First-principles data

Calculations on Ag3BiO4 in P-43n with MACE-MPA-0 (machine-learned potential) yield a VRH shear modulus G of 12.73 GPa, an E_Hill of 36.30 GPa, a highest Γ-point phonon frequency of the simulation cell of 363.8 1/cm, a ν_H of 0.426, a polycrystalline longitudinal elastic wave velocity v_l of 3.432 km/s and a shear sound speed (polycrystalline) of 1.234 km/s.

Calculations on Ti3NiAg2Al15 in Cm with MACE-MPA-0 (machine-learned potential) yield a VRH shear modulus G of 32.43 GPa, an E_Hill of 87.08 GPa, a highest Γ-point phonon frequency of the simulation cell of 299.7 1/cm, an enthalpy of mixing ΔH_mix from the R3m end members TiNiAl5 and TiAgAl5 of 12.28 meV atom⁻¹, a ν_H of 0.343 and a polycrystalline longitudinal elastic wave velocity v_l of 5.803 km/s.

Calculations on Sr2Pd2Zn3 in C2/m with MACE-MPA-0 (machine-learned potential) yield a VRH shear modulus G of 22.27 GPa, an E_Hill of 57.55 GPa, a ν_H of 0.292, a polycrystalline longitudinal elastic wave velocity v_l of 3.512 km/s, a shear sound speed (polycrystalline) of 1.902 km/s and a Debye temperature from elastic constants of 223.8 K.

With PET-MAD-S 1.6 (machine-learned potential), we obtain for Rh6Mg4InGa in I4/mmm a VRH shear modulus G of 76.94 GPa, an E_Hill of 192.8 GPa, a highest Γ-point phonon frequency of the simulation cell of 331.4 1/cm, an enthalpy of mixing ΔH_mix from the P4/mmm end members Rh3Mg2In and Rh3Mg2Ga of 18.40 meV atom⁻¹, a ν_H of 0.253 and a polycrystalline longitudinal elastic wave velocity v_l of 5.256 km/s.